DFT results

r2SCAN gives monoclinic Cd₃Zn₂SeS₃Te (space group #8) a m_e* of 0.13 m₀. PBEsol predicts that rhombohedral strontium carbonate (space group #160) has a m_e* of 0.82 m₀. MS0 predicts that monoclinic SrH₄O₂BrCl (space group #8) has a m_e* of 0.46 m₀. HSE06 gives rhombohedral RbScC₂O₆ (space group #148) a m_e* of 1.13 m₀. PBEsol gives MgHgZn2Se4 (space group P-4m2) a m_e* of 0.08 m₀. r2SCAN gives rhombohedral ScZn₃GaO₆ (space group #160) a m_e* of 0.32 m₀. mBEEF predicts that trigonal ScGaAl₂N₄ (space group #156) has a m_e* of 0.97 m₀. vdW-DF-C09 gives orthorhombic SrLaLiSSe₂ (space group #63) a m_e* of 0.50 m₀. r2SCAN+rVV10 gives trigonal TiAs₂O₆ClF (space group #143) (remark: doubtful) a m_e* of 2.25 m₀. HSE06 predicts that tetragonal K₂HfCl₄Br₂ (space group #87) (remark: doubtful) has a m_e* of 2.01 m₀. MVS predicts that monoclinic CaCdZnO₃ (space group #11) has a m_e* of 0.27 m₀. r2SCAN predicts that monoclinic Cd₂Sn₃O₈ (space group #12) has a m_e* of 0.24 m₀. PBEsol predicts that rhombohedral Na₄ZnAs₂ (space group #166) has a m_e* of 0.15 m₀. r2SCAN+D3(BJ) gives monoclinic KRbAl₂Te₄ (space group #10) a m_e* of 0.70 m₀. r2SCAN predicts that BaAl2Se4 (space group I422) has a m_e* of 0.49 m₀. r2SCAN gives monoclinic Cu₂ZnSiS₂Se₂ (space group #5) a m_e* of 0.18 m₀.